Computed values

According to DD-PBE0 on HSE06 geometries, Ge incorporated on the Al sublattice paired with a vacant Al site (GeAl–VAl) in corundum (Al$_{2}$O$_{3}$) (charge 0, spin 1, about C1 symmetry) (remark: the ground state is unsure) has a net spin on all the Al atoms of -0.03 electrons, a net spin on all the Ge atoms of 0.00 electrons and a net spin on all the O atoms of 2.03 electrons.